Simulation summary

| Compound | Symmetry | Theory | Remark | Net magnetic moment [μB per atom] |
|---|---|---|---|---|
| AgSrN | P4_2/mmc | DFT-PBE | - | 0.00 |
| CaCuSbAs | P4/nmm | r²SCAN+rVV10 | - | 0.00 |
| Li2PdAg2 | R-3m | DFT-r2SCAN | - | 0.00 |
| lithium magnesium borate | P2_13 | DFT-r2SCAN | - | 0.00 |
| Ca3Ga2As4 | C2/c | r²SCAN+rVV10 | - | 0.00 |
| Ba8CdGe3 | Pm | DFT-r2SCAN | - | 0.00 |
| SrAg4Sb2 | R-3m | DFT-r2SCAN | - | 0.00 |
| KZnPS4 | I222 | r²SCAN+rVV10 | - | 0.00 |
| Rb3TeO3F3 | R3 | DFT-r2SCAN | - | 0.00 |
| rhombohedral antimony selenide | - | r²SCAN+rVV10 | - | 0.00 |
| Tm4IrHg3 | Im-3m | DFT-r2SCAN | 4f moments left out | 0.00 |
| ScNiAl2 | Cmcm | DFT-r2SCAN | - | 0.00 |